Calculated properties

Compound, Symmetry, Case, Method, Result
HfNCl, -, sheet, GGA-PBE, electron affinity 4.36 eV
Al3SbAs2, P3m1, -, GGA-PBE, formation energy -0.34 eV/atom